| formula | symmetry | theory | density [g/cm³] | mean distance to the nearest neighbour [Å] | lattice constant a [Å] | lattice constant c [Å] | mean distance from the Zn site to its 4 nearest neighbours [Å] |
|---|---|---|---|---|---|---|---|
| MgZn<sub>5</sub>S<sub>3</sub>Se<sub>3</sub> | P3m1, No. 156 | DFT-PBE | 4.252 | 2.409 | 3.975 | 19.53 | 2.436 |